SnPO3F (Cc) by r2SCAN (remark: without LO-TO splitting) → highest zone-center phonon frequency 1157 cm-1
orthorhombic Cl₂I₃K (#63) by r2SCAN+rVV10 (remark: without LO-TO splitting) → highest zone-center phonon frequency 252 cm-1
monoclinic YB₃O₆ (yttrium metaborate) (#15) by r2SCAN+rVV10 (remark: without LO-TO splitting) → highest zone-center phonon frequency 1457 cm-1
columbite-type O₆Ti₂Zr by r2SCAN (remark: without LO-TO splitting) → highest zone-center phonon frequency 877 cm-1
orthorhombic K₂PtTe (#63) by r2SCAN+rVV10 (remark: without LO-TO splitting) → highest zone-center phonon frequency 184 cm-1
monoclinic Cl₄ORbTa (#5) by r2SCAN+rVV10 (remark: without LO-TO splitting) → highest zone-center phonon frequency 601 cm-1
hexagonal CuDy₃GeS₇ (#173) by r2SCAN (remark: without LO-TO splitting) → highest zone-center phonon frequency 428 cm-1
Ca2PdTiO6 (P21/m) by r2SCAN (remark: without LO-TO splitting) → highest zone-center phonon frequency 787 cm-1
WOCl3 (Imm2) by r2SCAN+rVV10 (remark: without LO-TO splitting) → highest zone-center phonon frequency 618 cm-1
rhombohedral MoO₂F₂ (molybdenum difluoride dioxide) (#146) by r2SCAN (remark: without LO-TO splitting) → highest zone-center phonon frequency 944 cm-1
orthorhombic B₃Dy₂Na₃O₉ (#38) by r2SCAN (remark: without LO-TO splitting) → highest zone-center phonon frequency 1342 cm-1
tetragonal BiCaRb (#129) by r2SCAN+rVV10 (remark: without LO-TO splitting) → highest zone-center phonon frequency 193 cm-1
triclinic FHfLuO₃ (#2) by r2SCAN (remark: without LO-TO splitting) → highest zone-center phonon frequency 707 cm-1
NbON (C2/m) by r2SCAN (remark: without LO-TO splitting) → highest zone-center phonon frequency 931 cm-1
Sr(SCN)2 (C2/c) by r2SCAN (remark: without LO-TO splitting) → highest zone-center phonon frequency 2099 cm-1
orthorhombic O₅Pb₂Sc₂ (#55) by r2SCAN (remark: without LO-TO splitting) → highest zone-center phonon frequency 698 cm-1